DFT results

PBEsol+SOC gives Mg2Sc2Co (I4/mmm) a net spin moment of 0.13 Bohr magnetons per atom. r2SCAN gives the (100) surface of Fe3Ni (Immm) (8.6 Å film) a net spin moment of 2.35 Bohr magnetons per atom. PBEsol gives the (11-20) facet of rhombohedral Pt3Ni (R-3m) (5.4 Å thick film) a net spin moment of 0.34 Bohr magnetons per atom. LDA gives rhombohedral In2CrAlO6 (R3) a net spin moment of 0.30 Bohr magnetons per atom. TASK predicts that the (110) facet of cubic CrMnCoSi (F-43m) (7.9 Å thick film) has a net spin moment of 2.01 Bohr magnetons per atom. rSCAN gives trigonal Rb2LiMnH6 (P-3m1) a net spin moment of 0.20 Bohr magnetons per atom. r2SCAN predicts that the (100) surface of EuGa2Al2 (I4/mmm) (6.3 Å film) has a net spin moment of 1.46 Bohr magnetons per atom. HISS gives the (11-20) facet of hexagonal RuCo3 (P-6m2) (7.7 Å thick film) a net spin moment of 1.85 Bohr magnetons per atom. LDA predicts that tetragonal MoGeO4 (I41md) has a net spin moment of 0.19 Bohr magnetons per atom. PBEsol gives the (100) facet of orthorhombic Co3Si (Pmmn) (7.9 Å thick film) a net spin moment of 0.86 Bohr magnetons per atom. mTASK predicts that the (111) facet of cubic Rb2MnI6 (Fm-3m) (6.4 Å thick film) has a net spin moment of 0.33 Bohr magnetons per atom. HSE06 predicts that tetragonal Nb2FeB2 (P4/mbm) has a net spin moment of 0.48 Bohr magnetons per atom. PBEsol predicts that the (100) facet of tetragonal LaCoNiP2 (I-4m2) (5.7 Å thick film) (remark: doubtful) has a net spin moment of 0.00 Bohr magnetons per atom. r2SCAN predicts that dittmarite-type KH2NiPO5 has a net spin moment of 0.20 Bohr magnetons per atom. HISS gives the (100) surface of ZrTiSn (I4/mmm) (4.0 Å film) (remark: doubtful) a net spin moment of 0.60 Bohr magnetons per atom. r2SCAN predicts that a 2D form of monoclinic V2Sn3Se10 (C2/m) (1 layer thick) has a net spin moment of 0.14 Bohr magnetons per atom. r²SCAN+rVV10 gives the (010) surface of CaMnF6 (C2/m) (14.3 Å film) a net spin moment of 0.38 Bohr magnetons per atom. r2SCAN gives the (100) facet of tetragonal MoFePtNi (I-4m2) (7.2 Å thick film) (remark: doubtful) a net spin moment of 0.63 Bohr magnetons per atom. r²SCAN+D4 gives the (001) facet of orthorhombic sodium copper trifluoride (Pnma) (5.4 Å thick film) a net spin moment of 0.20 Bohr magnetons per atom. r2SCAN predicts that the (110) facet of brannerite-type UTi2O6 (6.8 Å thick film) has a net spin moment of 0.22 Bohr magnetons per atom. HSE06 gives the (10-10) facet of hexagonal Mn6Ge2P (P-62m) (5.5 Å thick film) a net spin moment of 2.57 Bohr magnetons per atom. r²SCAN+D3(BJ) predicts that the (11-20) surface of La2ZnVO6 (R-3) (8.4 Å film) has a net spin moment of 0.10 Bohr magnetons per atom. BLYP predicts that Fe2CoSn3 (Cmmm) has a net spin moment of 0.40 Bohr magnetons per atom. r2SCAN predicts that the (10-10) facet of trigonal CdCo2F6 (P-31m) (13.4 Å thick film) (remark: doubtful: the cell isn't fully relaxed) has a net spin moment of 0.67 Bohr magnetons per atom. optB86b-vdW+SOC predicts that tetragonal Ir4Ni4Pd (I4/mmm) has a net spin moment of 0.19 Bohr magnetons per atom. r2SCAN gives the (10-10) surface of Ru3Ir2Co (P-3m1) (6.9 Å film) a net spin moment of 0.47 Bohr magnetons per atom. r2SCAN predicts that the (001) facet of cubic Co4InO8 (F-43m) (12.2 Å thick film) (remark: doubtful: the run may have ended in a false, metastable or unconverged electronic or spin state) has a net spin moment of 0.03 Bohr magnetons per atom. PBEsol+SOC predicts that cubic neptunium dihydride (Fm-3m) (remark: not the ground state; doubtful: differences from other cells or methods may come from unequal k-meshes, smearings or other settings) has a net spin moment of 1.11 Bohr magnetons per atom. LDA gives a (001)-oriented film of MoPt6Ni5 (approximately 11 Å in thickness, {110}-oriented in the parent tetragonal frame, palladium in place of the outermost nickel) a net spin moment of 0.12 Bohr magnetons per atom. PBEsol predicts that a (010)-oriented film of CrIrNi (thickness: approx. 8 Å, indexing: ordered cell, substitution: Mn for outermost Cr) (remark: doubtful) has a net spin moment of 0.26 Bohr magnetons per atom. HISS predicts that the (0001) facet of rhombohedral MnFe2Ni2 (R-3m) (8.0 Å thick film) (remark: doubtful: the cells may be in different spin or electronic states, so their differences needn't come from the stated change) has a net spin moment of 2.40 Bohr magnetons per atom. HISS predicts that the (100) facet of tetragonal BaCuCrAs2 (I-4m2) (4.1 Å thick film) has a net spin moment of 0.60 Bohr magnetons per atom.